Calculated properties

According to r2SCAN+rVV10, a surface O atom (bonded to Si, and to Si of the adsorbate; 0.1 Å above the adsorbate-free surface's top heavy atom) beside the adsorbed product of the step O-SiH(NMe2)2* → O-SiH2(NMe2)* + MeN=CH2 (earlier: SiH(NMe2)3 binds at O-H and loses NMe2 as HNMe2) on (101) face of alpha-cristobalite SiO2 carrying 4.9 hydroxyls per square nanometre as single silanols (0.61 nm⁻² coverage) (remark: the product may have lower forms) has a length of the O–Si bond of 1.61 Å and an oxygen–silicon bond distance to the adsorbate of 1.63 Å.